AgGaSSe (#24) | PET-OMat-S (machine-learned potential) | energy of formation: -0.48 eV per atom